Calculations on Gd,F-codoped polar orthorhombic Hf0.5Zr0.5O2 (Pca2₁) with Gd on 12.5% of cation sites and F on 6.25% of anion sites (no applied stress, Hf14Zr14Gd4O60F4 quasirandom supercell (one configuration), homogeneous reversal via polar-spacer layer interchange) with LDA (remark: not checked against measurements) yield a switching barrier of 77.4 meV per formula unit, an energy of the reversed state relative to the start, with the dopants left in place of 59.7 meV per formula unit and a spontaneous polarization (half the charge switched along c) of 50.5 μC/cm².
Calculations on polar orthorhombic HfO2 (space group 29) with cation-site La at 6.25% and compensating O vacancies on 1.56% of the O sublattice ((001) film biaxially strained by -2%, one Hf30La2O63 SQS, P reversal in 32 f.u., lowest path found, path unconstrained) with PBEsol (remark: not checked against measurements) yield a switching barrier of 28.8 meV per formula unit.
Calculations on wurtzite ZnO with Ca on 41.7% of the cation sites (stress-free, one quasi-random Zn28Ca20O48 cell, uniform polarization reversal through the layered hexagonal structure) with r²SCAN+rVV10 (remark: not checked against measurements) yield a switching barrier of 26.8 meV per formula unit, an energy of the reversed state relative to the start, with the dopants left in place of -7.0 meV per formula unit and a spontaneous polarization (half the charge switched along c) of 53.1 μC/cm².
Calculations on polar orthorhombic (Pca21) Hf0.5Zr0.5O2 with Al on 6.25% of the cation sites and W on 3.12% of the cation sites (stress-free, one Zr15Hf14Al2WO64 SQS, homogeneous ferroelectric reversal, oxygen shifting across the cation planes via the Pbcm phase) with PBEsol (remark: not checked against measurements) yield a switching barrier of 151.6 meV per formula unit, an energy of the reversed state relative to the start, with the dopants left in place of 9.3 meV per formula unit and a spontaneous polarization (half the charge switched along c) of 76.7 μC/cm².
Calculations on wurtzite ZnO containing 8.33 at.% manganese relative to total cations (zero stress, single Zn44Mn4O48 SQS, homogeneous polarization switching via the nonpolar h-BN-like phase) with r²SCAN+rVV10 (remark: not checked against measurements; a structure has almost no gap, so the k-mesh may be too coarse) yield a switching barrier of 98.9 meV per formula unit and an energy of the reversed state relative to the start, with the dopants left in place of 0.0 meV per formula unit.
With PBEsol, we obtain for GaN:P (wurtzite, 4.17% of anion sites substituted) (unstressed, Ga48P2N46 simulation cell, polarization switching of 48 f.u. along the lowest unconstrained path identified) (remark: not checked against measurements) a switching barrier of 111.3 meV per formula unit.
With HSE06 on r²SCAN+rVV10 geometries, we obtain for polar orthorhombic (Pca21) HfO2 with Y on 12.5% of the cation sites and W on 6.25% of the cation sites (zero stress, single Hf26Y4W2O64 SQS, lowest-energy unconstrained switching path found, 32 f.u. reversed) (remark: not checked against measurements; the saddle is unconfirmed; its saddle is one of uniform reversal) a switching barrier of 16.6 meV per formula unit.
Calculations on cation-deficient wurtzite AlN with 2.08% of cation sites vacant to compensate Si on 6.25% of cation sites ((0001) epitaxial film, biaxial strain of -1%, alloy modelled by one Al44Si3N48 SQS, spatially uniform P reversal passing through hexagonal BN-like layers) with LDA (remark: not checked against measurements) yield a switching barrier of 452.5 meV per formula unit, an energy of the reversed state relative to the start, with the dopants left in place of -0.2 meV per formula unit and a spontaneous polarization (half the charge switched along c) of 142.8 μC/cm².
Calculations on polar orthorhombic (Pca21) ZrO2 with S on 6.25% of the anion sites (stress-free, Zr32O60S4 cell, uniform polarization reversal with the polar and spacer layers swapping roles) with HSE06 on r²SCAN+rVV10 geometries (remark: not checked against measurements) yield a switching barrier of 72.0 meV per formula unit.
Calculations on Na-Ga co-doped wurtzite ZnO with 16.7% Na and 16.7% Ga on the cation sites (zero stress, single Zn32Na8Ga8O48 SQS, homogeneous polarization switching via the nonpolar h-BN-like phase) with LDA (remark: not checked against measurements) yield a switching barrier of 68.0 meV per formula unit, an energy of the reversed state relative to the start, with the dopants left in place of -4.2 meV per formula unit and a spontaneous polarization (half the charge switched along c) of 84.7 μC/cm².
Calculations on polar orthorhombic HfO2 (space group 29) with cation-site Lu at 6.25% and compensating O vacancies on 1.56% of the O sublattice ((111) film biaxially strained by -2%, one Hf30Lu2O63 SQS, P reversal in 32 f.u., lowest path found, path unconstrained) with r²SCAN+rVV10 (remark: not checked against measurements) yield a switching barrier of 41.6 meV per formula unit.
With LDA, we obtain for cation-deficient wurtzite Zn0.67Mg0.33O with 4.17% of cation sites vacant to compensate In on 8.33% of cation sites (zero stress, single Zn26Mg16In4O48 SQS, homogeneous polarization switching via the nonpolar h-BN-like phase) (remark: not checked against measurements) a switching barrier of 7.9 meV per formula unit, an energy of the reversed state relative to the start, with the dopants left in place of 1.1 meV per formula unit and a spontaneous polarization (half the charge switched along c) of 63.0 μC/cm².
With LDA, we obtain for polar orthorhombic HfO2 (space group 29) with cation-site Gd at 6.25% and compensating O vacancies on 1.56% of the O sublattice ((111) epitaxial film, biaxial strain of 0%, alloy modelled by one Hf30Gd2O63 SQS, spatially uniform switching by oxygen transit through the metal planes, via Pbcm) (remark: not checked against measurements) a switching barrier of 159.4 meV per formula unit, an energy of the reversed state relative to the start, with the dopants left in place of 3.3 meV per formula unit and a spontaneous polarization (half the charge switched along c) of 66.8 μC/cm².
Calculations on Mg-W co-doped wurtzite GaN with 6.25% Mg and 2.08% W on the cation sites (zero stress, single Ga44Mg3WN48 SQS, lowest-energy unconstrained switching path found, 48 f.u. reversed) with r²SCAN+rVV10 (remark: not checked against measurements) yield a switching barrier of 107.0 meV per formula unit.
Calculations on polar orthorhombic Hf0.75Zr0.25O2 (space group 29) with cation-site La at 12.5% and compensating O vacancies on 3.12% of the O sublattice (no applied stress, Hf21Zr7La4O62 quasirandom supercell (one configuration), homogeneous reversal via polar-spacer layer interchange) with PBEsol (remark: not checked against measurements) yield a switching barrier of 86.6 meV per formula unit, an energy of the reversed state relative to the start, with the dopants left in place of 81.2 meV per formula unit and a spontaneous polarization (half the charge switched along c) of 39.6 μC/cm².
Calculations on V,N-codoped polar orthorhombic ZrO2 (Pca2₁) with V on 12.5% of cation sites and N on 6.25% of anion sites (zero stress, single Zr28V4O60N4 SQS, lowest-energy unconstrained switching path found, 32 f.u. reversed) with LDA (remark: not checked against measurements; the polar phase is strongly distorted; a more distorted form of the stress-free polar phase is lower; its saddle is one of uniform reversal) yield a switching barrier of 16.8 meV per formula unit.